Calculated properties

reaction Co(Me-amd)* → Co* + Me-amd* on Si-terminated CoSi2(111), Me-amd: N,N'-dimethylacetamidinate
functional: harmonic transition-state theory on RPBE//rev-vdW-DF2
remark: no saddle was found on the path
log10 of the forward rate constant in s⁻¹ (200 °C): -0.1
log10 of the forward rate constant in s⁻¹ (300 °C): 2.2
log10 of the forward rate constant in s⁻¹ (400 °C): 3.8
log10 of the backward rate constant in s⁻¹ (300 °C, per site at unit coverages): 7.4

surface reaction SiH3SiH(a) → SiH3(a) + SiH(a) on Si-terminated MnP-structured RhSi(011) (axes b < a < c)
functional: harmonic transition-state theory on r2SCAN+rVV10//rev-vdW-DF2
remark: the same calculation in rev-vdW-DF2 missed its lab check on barriers
log10 of the forward rate constant in s⁻¹ (200 °C): 6.6
log10 of the forward rate constant in s⁻¹ (300 °C): 7.7
log10 of the forward rate constant in s⁻¹ (400 °C): 8.5
log10 of the backward rate constant in s⁻¹ (300 °C, per site at unit coverages): 3.7